DFT-HSE06 predicts that FeCo4Ga5 (space group P4/mmm) has a computed band gap of 0.00 eV.